formula, space group, case, method, remark, result
Sr₅S₄Se, C2/m, -, DFT-LDA, -, orientationally averaged effective hole mass (harmonic average) 0.470 m_0
MgSc2HfN4, P2/m, "neutral Mg vacancy, 32-atom cell", r2SCAN meta-GGA, -, theoretical max. energy gap near EF 0.299 eV; theoretical energy gap between occupied and unoccupied states 0.000 eV
MnSc₂Mg (1 1 0) surface, P4/mmm, 8.9 Å thick layer, DFT-LDA, doubtful: it includes the strain energy of another functional's geometry, surface energy σ 1.5 J m-2
HBiSe₂O₆, Cmc2₁, -, HSE06+D3(BJ), -, electron band mass 0.86 m_0
Ba2SrNBi, P2/m, -, r2SCAN meta-GGA, -, a 5.286 Å; b lattice parameter 5.531 Å; cell length c 5.528 Å
In₃AgRh₂La₃ (101̄0) surface, P6̄2m, 13.1 Å thick layer, HSE06 hybrid DFT, -, work function Φ 2.6 eV
NbW3Mo, Fmm2, -, OFR2, -, electronic density of states near the Fermi level (within about 0.2 eV) 0.443 states/eV per atom
SnMo₄V, Cmmm, -, DFT (PBEsol), -, electronic density of states near the Fermi level (within about 0.4 eV) 0.928 states/eV per atom; ΔH_mix relative to Mo₅Sn (Cmmm) and V₅Sn (Cmmm) -26.13 meV per atom
CoHfSi, Pnma, "substitutional scandium impurity at the hafnium site, 1-in-8 replacement", HSE06 hybrid DFT, -, electronic density of states near the Fermi level (within about 0.4 eV) 0.478 states/eV per atom
wolframite-type MoFeO₄ (1 1 0) surface, -, 7.1 Å thick layer, CHGNet 0.3.0 (machine-learned potential), -, surface energy σ 0.8 J m-2
Ga₂InAs₂Sb (1 0 0) surface, I4̄m2, 10.5 Å thick layer, HSE12, -, theoretical band gap 1.3 eV
SnPt₅, Cmmm, "neutral platinum vacancy (site 1 of 3), 36-atom simulation cell, Sn-rich chemical potentials", HSE06 hybrid DFT, doubtful: it includes the strain energy of another functional's geometry, energy of formation -0.2 eV
Hf4ZrSe10, C2/m, -, r2SCAN+D3(BJ), -, theoretical band gap 0.8 eV
Sn₃Zr₂S₅Se₅, P1, "substitutional chlorine impurity at the sulfur site (site 1 of 5), 1-in-10 replacement", BLYP, doubtful: it includes the strain energy of another functional's geometry, substitution energy E_sub -1.3 eV
MnTlSbI₆, P312, "neutral iodine vacancy, 27-atom supercell, elemental reference states", r2SCAN+rVV10, -, energy of formation 2.2 eV
GaIn₃Sb₄, C2, "substitutional tellurium impurity at the antimony site (site 1 of 2), 1-in-12 replacement", mBEEF, doubtful: it includes the strain energy of another functional's geometry, substitution energy E_sub -0.2 eV
SnSiGe₂ (1 1 0) surface, Imm2, "d_slab = 11.8 Å, hydrogen termination", DFT (PBEsol), -, ionisation energy 4.5 eV
VNbTa₃, C2/m, -, vdW-DF2, -, electronic density of states near the Fermi level (within about 0.4 eV) 1.428 states/eV per atom
Rh2Al3, P-3m1, "neutral Al vacancy (6-fold site), 30-atom cell, Al-rich", r2SCAN meta-GGA, -, energy of formation 3.0 eV
Ga₁₀Cu₃FeBa₂, Cm, -, HSE06 hybrid DFT, -, V/N 19 Å^3/atom
HfWTe₃S, Cm, -, BEEF-vdW, -, electronic density of states near the Fermi level (within about 0.4 eV) 0.627 states/eV per atom
CaF₂, Pnma, "neutral nitrogen in an interstitial position, 48-atom simulation cell", r2SCAN+D3(BJ)-ATM, -, total spin moment ms of the cell 1 μ_B; maximum local spin moment 0.505 μ_B
CoPS, Pca2₁, -, r2SCAN meta-GGA, without LO-TO splitting, maximum zone-center phonon frequency (no LO-TO splitting) 486 1/cm
NiRb₂Cl₅ (1 0 0) surface, I4mm, 17.6 Å thick layer, DFT (PBEsol), -, maximum local spin moment 0.656 μ_B